First-principles data

[HSE06+D3(BJ)] zirconium tin telluride ZrSnTe₄ (space group P3m1): incompressibility = 35 GPa
[SevenNet-0 (machine-learned potential)] RuAu₃ intermetallic (space group P6̄m2) (remark: without LO-TO splitting): ω_max(Γ) = 289 cm^-1
[DFT-LDA] NbOIBr2 (space group C2) (remark: doubtful: it includes the strain energy of another functional's geometry): formation energy = -1.67 eV per atom
[GGA-PBEsol] ordered Cd₀.₂Hg₀.₄Zn₀.₄Se (space group R3m), (0001)-plane biaxial strain: +2.4%: calculated band gap = 0.00 eV
[GGA-PBEsol] ordered BaZr₀.₅Ti₀.₅O₃ (space group Fm3̄m), +0.75% [111] uniaxial strain: energy difference ΔE with respect to the unstrained lattice = 0.594 meV atom⁻¹, tension-positive uniaxial stress = 1.876 GPa
[r²SCAN] Ba2Mg4Se5S (space group C2): volume = 25.9 Å^3/atom
[GGA-PBEsol] titanium rhodium carbide Ti₂RhC (space group P6₃/mmc): lowest optical-branch frequency at the BZ center (negative for an imaginary mode) = 60.87 cm^-1, ρ_ph(300 K) in the ab plane = 12.94 μΩ·cm, c-axis electron-phonon resistivity at 300 K = 28.97 μΩ·cm, electron-phonon mass enhancement parameter λ = 0.254, electron mean free path at 300 K = 9.389 nm
[LDA+U] sodium magnesium vanadium oxide NaMgVO₄ (space group Cmcm): calculated direct gap E_g,dir = 3.872 eV